Computed values

crystal & symmetry & functional & remark & result \\
\hline
YPd2Ga & No. 225 & PET-OMAD-S (machine-learned potential) & without LO-TO splitting & top zone-centre optical mode 188 cm⁻¹ \\
NbRuPd & No. 194 & MS-PBEl & - & theoretical energy band gap 0.00 eV \\